DFT results

bare Mo(110), reaction Hf(NMe2)4 → Hf(NMe2)3* + NMe2* (Hf(NMe2)4 = tetrakis(dimethylamido)hafnium) at a full inhibitor layer of trimethoxy(propyl)silane (bound by Si(nPr)(OMe)3 → SiC5H13O2* + CH2O* + ½ H2; 2.0 per nm²), 1.54 nm² cell
functional: r2SCAN+rVV10
remark: an unconfirmed saddle; the inhibitors move aside, over an unknown barrier
reacting Hf–N bond distance at the saddle point: 3.02 Å
reacting N–Mo bond distance at the saddle point: 2.28 Å